Computed values

formula & space group & system & theory & remark & result \\
\hline
the gas-phase reaction RhH(PF3)4 → Rh(PF3)4 + H & - & - & ωB97M(2)//PBE0-D3(BJ) & not checked against measurements & ΔH_diss(298 K) of the bond 325.8 kJ/mol \\
reaction Rh(MeCp)(chd)* + O* → Rh(cyclo[CH2CHCHCHCHCH])(MeCp)* + OH* on Rh(211) & - & chd: 1,3-cyclohexadiene & r2SCAN+rVV10//rev-vdW-DF2 & this method puts whole depositions too far uphill; a bond is so stretched that an adsorbate may be little more than its pieces; the slab's lower magnetic state isn't used & ΔE of reaction with adsorbates at infinite separation -2.44 eV \\
MgCp2 adsorbed on 4H-SiC(0001), with one OH on each top Si atom & - & coverage 1.02 per nm², intact & rev-vdW-DF2//r2SCAN+rVV10 & not checked against measurements; an idealized termination & binding energy to the surface (negative if bound) -0.42 eV \\
Ca-doped polar orthorhombic Hf0.5Zr0.5O2 (Pca2₁) with Ca on 3.12% of cation sites and charge-compensating vacancies on 1.56% of O sites & - & stress-free, one quasi-random Zr16Hf15CaO63 cell, lowest unconstrained path found for polarization reversal in 32 formula units & HSE06 on r2SCAN+rVV10 geometries & not checked against measurements & ΔE_sw (switching barrier) 41.5 meV per formula unit \\
gaseous InEt & - & name: ethylindium & ωB97X-D3(BJ) & - & q_Hirshfeld(In) 0.28 e; Hirshfeld partial charge on the ethyl (Et) ligand -0.28 e \\
low-density non-crystalline InGaZnO4 (mass density 5.53 g/cm³) & - & O atom (neighbours Ga at 1.83 Å (which has 4 O), In at 2.19 Å (6 O), In at 2.21 Å (6 O)), defect-free, quenched sample 3, rearranged to a lower form, 1 eV broadening, energy scale calibrated to ZnO's measured peak & LAK with a full core hole on r2SCAN geometries & such values missed their lab check; a learned potential made the glass & oxygen K-edge XAS onset (0.25 Mb cross-section threshold) 531.31 eV; O K-edge XAS centroid (528–548 eV) 538.14 eV; O K-edge NEXAFS peak position (1st of 2) 533.4 eV; E_peak (O K-edge XAS, 2nd of 2 peaks) 538.7 eV \\
amorphous In-Ga-Zn-O (In:Ga:Zn = 1:3:2) & - & O atom (bonded to 1 Ga and 3 Zn; to 4 Zn without the defect; 3.45 Å from the defect) at interstitial H (charge +1; as a hydroxyl; nearest metals Ga at 2.5 Å, Zn at 2.7 Å, In at 2.8 Å, Ga at 3.4 Å and Ga at 3.4 Å) & LAK on r2SCAN geometries & such values missed their lab check; a learned potential made the glass & NQCC C_Q for ¹⁷O 4.75 MHz \\
amorphous SiO2 with 4.1 OH per nm² & - & reaction [CH3O3S]* + Hf(NMe2)4 → NMe2* + [CH3O3S]Hf(NMe2)3 (Hf(NMe2)4 = tetrakis(dimethylamido)hafnium) at a full inhibitor layer of methanesulfonic acid (bound by MeSO3H + OH* → CH3SO3* + H2O; 3.4 per nm²), less one molecule per cell,, 1.45 nm² cell & optB88-vdW//r2SCAN+rVV10 & not checked against measurements; one patch of a glass that a learned potential made; the separated products may be too high; the slab has a lower form & overall energy change of reaction from isolated reactants to isolated products -0.65 eV \\
W & Im-3m & interstitial H at the 1/2⟨111⟩ 71° mixed dislocation, Burgers vector 1/2⟨111⟩, line along ⟨111⟩, glide plane (110), one defect per 8.2 Å of line & r2SCAN on PBEsol geometries & this method missed its lab check & E_b to the dislocation, positive if attractive 0.90 eV \\
reaction Mo(N(CH3)2)2* → Mo(CH3NCH2)(N(CH3)2)* + H* on Si-terminated hexagonal MoSi2(10-11) & - & - & r2SCAN+rVV10//rev-vdW-DF2 & the same calculation in rev-vdW-DF2 missed its lab check; the barrier may be too low, as DFT didn't follow the whole path & transition-state energy relative to the adsorbed reactant 0.85 eV \\
dication [In(C2H3O3)(H2O)4]²⁺ in water & - & octahedral, singlet, ligand bound by 1 alcohol OH and 1 carboxyl O, protonated at coordinated alcohol O; ligand, in any protonation state: glycolate & ωB97M-V/SMD//B3LYP-D4 with no outer waters & - & partial charge on In from IAO population analysis 1.72 e; intrinsic atomic orbital charge on the glycolate ligand -0.51 e; mean IAO charge of the aqua ligands 0.20 e; highest IAO charge on any H atom 0.451 e \\
wurtzite AlN carrying Si on the cation sublattice at 8.33% site occupancy and C on the anion sublattice at 8.33% site occupancy & - & stress-free, one quasi-random Al44Si4C4N44 cell, single domain & r2SCAN meta-GGA & the same calculation in r2SCAN+rVV10 missed its lab check & piezoelectric strain coefficient d33 5.0 pm/V; piezoelectric strain coefficient d31 -2.0 pm/V; piezoelectric strain coefficient d15 -2.2 pm/V; clamped-film piezoelectric coefficient d33,f along c 3.89 pm/V \\